First-principles data

formula, space group, theory, result
CsZn₂InCl₈, "R3̄, rhombohedral", r²SCAN+rVV10, formation energy -1.60 eV per atom
Cu3MnS4, I-42m, r2SCAN meta-GGA, magnetisation 0.16 T; spin polarisation at Fermi level 96 %
CaPdPtAl₅, "Imm2, orthorhombic", r2SCAN meta-GGA, colour CIELAB (L*) 79; colour CIELAB (a*) 1; colour CIELAB (b*) -2; colour CIELAB (C*) 2
Ba₄Mg₃, "R3̄m, rhombohedral", r2SCAN meta-GGA, mean Bader basin volume (Ba) 41.9 Å³; mean Bader basin volume (Mg) 55.2 Å³
Sr₄Ga₃Al, "Pmm2, orthorhombic", r2SCAN meta-GGA, absorption of a small sphere in water (400 to 700 nm) 23 μm²/μm³; absorption of a small sphere in water (700 to 1350 nm) 8.1 μm²/μm³
ScHf₂Zr₅, "I4/mmm, tetragonal", r2SCAN meta-GGA, formation energy 0.08 eV per atom
Ho₃ReO₇, "C222₁, orthorhombic", r2SCAN meta-GGA, "electrons per atom (filled shells, Ho 5d) 1.2; band centre from the valence band top (filled shells, Ho 5d) -4.54 eV; electrons per atom (filled shells, Re 5d) 4.3; band centre from the valence band top (filled shells, Re 5d) -4.76 eV; electrons per atom (filled shells, O 2p) 4.9; band centre from the valence band top (filled shells, O 2p) -4.19 eV"
C₆H₁₆Cl₂GeP₂, "C2/c, monoclinic", r²SCAN+rVV10, energy above hull 22 meV/atom; cohesive energy 3.91 eV/atom; density 1.73 g/cm³